DFT results

We ran HSE06+D3 on Mg₂H₂O₃ in P-3m1, no. 164 (-3% uniaxial strain along [11-20]) and found that its computed bandgap is 5.84 eV.
We ran r²SCAN on ordered Mg₀.₂₅Zn₀.₇₅Se in P-43m, no. 215 and found that its formation energy from the elements is -0.99 eV/atom.
We ran HSE06 on GeNb₃C₃Sn in Pmm2, no. 25 and found that its N(E) within ~0.2 eV of E_F is 0.373 states/eV per atom.
When zinc yttrium tin nitride (Zn₂YSnN) in P4/mmm, no. 123 is calculated with r²SCAN, the volume is 17.5 Å3/atom.
When TiIrAl5 in P4/mmm is calculated with r²SCAN, the volume is 16.1 Å3/atom.
We ran OFR2 on cesium platinum sulfide (Cs₂PtS₂) in Immm, no. 71 (remark: doubtful) and found that its electron effective mass m* is 1.01 m_0.
When Ni5Al3 in Cmmm (+3% biaxial strain in the (010) plane) is calculated with LDA, the computed bandgap is 0.00 eV.
When HfZr2VN4 in P2/m is calculated with PET-OMat-S (machine-learned potential), the bulk modulus K is 238 GPa.
When LaPd2Si in R-3m is calculated with PET-OMAD-S (machine-learned potential), the VRH shear modulus G is 21.14 GPa, the Young's modulus E in the Hill approximation is 59.17 GPa, the elastic constant C11 is 155.3 GPa, the elastic constant C12 is 81.81 GPa, the elastic constant C13 is 73.75 GPa and the elastic constant C33 is 124.1 GPa.
We ran r²SCAN on potassium tantalum bismuth oxide (K₃Ta₂BiO₉) in P-3m1, no. 164 (+0.75% biaxial strain in the (0001) plane) (remark: without LO-TO splitting) and found that its maximum zone-center phonon frequency (no LO-TO splitting) is 870 cm⁻¹.
When NaAlSbH in P6₃mc, no. 186 is calculated with r²SCAN (remark: without LO-TO splitting), the maximum zone-center phonon frequency (no LO-TO splitting) is 1680 cm⁻¹.
We ran HSE06 on tetragonal silicon disulfide and found that its computed bandgap is 4.23 eV.
When Mg2Y3Sc in P4/mmm (+3% uniaxial strain along [100]) is calculated with PET-OMAD-S (machine-learned potential), the lowest zone-center optical phonon frequency (negative if imaginary) is 80.66 cm⁻¹.
When chromium nickel phosphide (CrNiP) in P-62m, no. 189 is calculated with HSEsol, the computed bandgap is 0.00 eV.
We ran r²SCAN on Zn₄S₂SeTe in Pm, no. 6 (-1.6% uniaxial strain along [100]) and found that its energy difference ΔE with respect to the unstrained lattice is 2.040 meV per atom and its uniaxial stress (tension positive) is -1.817 GPa.
When PSF₃ (thiophosphoryl fluoride) in Pmn2₁, no. 31 is calculated with HSE06+BSE, the E_b (lowest direct exciton) is 2.530 eV, the lowest bright exciton energy is 3.776 eV and the refractive index at 589 nm including excitonic effects is 1.593.